Within r2SCAN+rVV10, the (10-14) surface of KGaGeAs2 (R3m) is found to have a surface energy σ of 0.48 J m⁻².
Within r2SCAN+rVV10, triclinic PbAl$_9$P$_9$Te$_2$S$_{36}$(001) (P1, No. 1) is found to have a surface energy σ of 0.15 J m⁻².
Within r2SCAN+rVV10, the (210) surface of CsSbCl3 (Pm-3m) is found to have a surface energy σ of 0.08 J m⁻².
Within r²SCAN, the (001) surface of NbGa2Al (I4/mmm) is found to have a surface energy σ of 1.85 J m⁻².
Within r2SCAN+rVV10, orthorhombic Al$_5$AsP$_4$(100) (Cmc2$_1$, No. 36) is found to have a surface energy σ of 1.01 J m⁻².
hexagonal BeAlAsTe(10$\bar{1}$0) (P6$_3$mc, No. 186) was studied in r²SCAN, where its surface energy σ equals 0.77 J m⁻².
cubic TiOsIrAl(100) (F$\bar{4}$3m, No. 216) was studied in r²SCAN, where its surface energy σ equals 3.33 J m⁻².
tetragonal Zr$_2$NbSe(001) (P4/nmm, No. 129) was studied in r²SCAN, where its surface energy σ equals 0.09 J m⁻².
Within r²SCAN, the (100) surface of Gd2Mn2Ni5Cu3 (P2/m) is found to have a surface energy σ of 1.75 J m⁻².
Within r²SCAN, orthorhombic Ag$_2$PdPtS$_4$(130) (Cmmm, No. 65) (remark: perhaps lowered by a distortion) is found to have a surface energy σ of 0.56 J m⁻².
tetragonal MgGaAlSiN$_4$(110) (I$\bar{4}$, No. 82) was studied in r²SCAN, where its surface energy σ equals 2.26 J m⁻².
Within r2SCAN+rVV10, orthorhombic MgAl$_2$Te$_4$(001) (Pmm2, No. 25) is found to have a surface energy σ of 0.38 J m⁻².
The (100) face of tetragonal silicon(IV) sulfide (SiS$_2$) (I4$_1$22, No. 98) was studied in r²SCAN, where its surface energy σ equals 0.25 J m⁻².
Within r²SCAN, the (310) surface of Fe5Co3 (Im-3m) is found to have a surface energy σ of 2.91 J m⁻².
Within r²SCAN, the (100) surface of Be2AlPSe2 (Cmc21) is found to have a surface energy σ of 0.37 J m⁻².
Within r²SCAN, orthorhombic BaPbSi$_2$O$_6$(100) (Cmcm, No. 63) is found to have a surface energy σ of 0.90 J m⁻².